The reaction Ge-O-H* + SiH3(NiPr2) → Ge-O-SiH3* + HNiPr2 (next cycle's ligand exchange; following O-H* + GeCl4 → O-GeCl3* + HCl and then O-GeCl3* + H2O → O-GeCl2(OH)* + HCl and then O-GeCl2(OH)* + H2O → O-GeCl(OH)2* + HCl and then O-GeCl(OH)2* + H2O → O-Ge(OH)3* + HCl; the grafted Ge is bonded to one O of the surface) on α-cristobalite SiO2(101) slab with 4.9 single Si–OH groups per square nanometer of surface (calculated in a cell of 1.63 square nanometers) was studied in HSE06-D3(BJ)//r2SCAN+rVV10 with a ωB97M-V cluster correction (remark: not checked against measurements), where its pre-reaction adsorption energy (negative = energetically favorable) equals -0.94 eV, its ΔE_rxn (separated reactants → separated products) equals -0.53 eV, its reaction energy ΔEr before product desorption, referenced to the separated reactants equals -1.21 eV and its gaseous product desorption energy equals 0.68 eV.